Computed values

Calculations on YPdCuGa2 (I-4m2) with r2SCAN meta-GGA yield a ΔH_f of -0.63 eV/atom.